Computed values

We ran DD-r²SCAN + one-dimensional multiphonon theory with HSE06 coupling on Nᵢ in beta-silicon nitride [P6₃/m, no. 176] (total spin moment of 1 μB in the 0 charge state and 0 μB in the -1 charge state, with a metastable structure in the -1 charge state) (remark: other routes probably dominate; such values missed their lab check badly, and real capture can be far faster) and found that its direct multiphonon capture cross-section at 300 K (hole capture at charge -1) is 3.2e-22 cm².

We ran HISS + one-dimensional multiphonon theory with HSE06 coupling on the (Sn_{Hf} + V_{O}) complex in monoclinic hafnium oxide [P2₁/c, no. 14] (at the O site with 3 Hf neighbors (average distance 2.08 Å), spin moment 0 μB in the +2 charge state and 1 μB in the +1 charge state, with the +1 charge state in a metastable structure) (remark: one charge is never the lowest (negative U); near or past the s-wave limit, so it only shows fast capture; such values missed their lab check badly, and real capture can be far faster) and found that its direct multiphonon capture cross-section at 300 K (electron capture at charge +2) is 1.1e-14 cm².

When Rh on Ga's site in wurtzite GaN [P63mc] (net spin 1 μB at charge +1 and 2 μB at charge 0) is calculated with r²SCAN + one-dimensional multiphonon theory with HSE06 coupling (remark: from an extrapolated curve; other routes probably dominate; such values missed their lab check badly, and real capture can be far faster), the direct multiphonon capture cross-section at 300 K (electron capture at charge +1) is 5.1e-17 cm².